Formula; Symmetry; Case; Theory; Remark; Result
Al2ZnPtSr; I4mm, #107; -; HSE; -; lowest zone-center optical phonon frequency (negative if imaginary) 87.40 1/cm
Hg3ZnSeTe3; R3m, #160; -; r²SCAN; -; "lowest zone-center optical phonon frequency (negative if imaginary) 10.96 1/cm; κph(300 K) perpendicular to the c axis 0.379 W/m·K; phonon thermal conductivity along the c-axis at 300 K 0.399 W/m·K"
scheelite zirconium germanate; -; -0.75% (001) biaxial strain; PET-MAD-S 1.6 (machine-learned potential); -; lowest zone-center optical phonon frequency (negative if imaginary) 164.1 1/cm
MoIn2SbO8; Cmmm; -; HSE; not the ground state; lowest zone-center optical phonon frequency (negative if imaginary) 115.8 1/cm